First-principles data

| formula | symmetry | theory | computed bandgap energy [eV] |
|---|---|---|---|
| ReFeB2 | Amm2 | r²SCAN | 0.00 |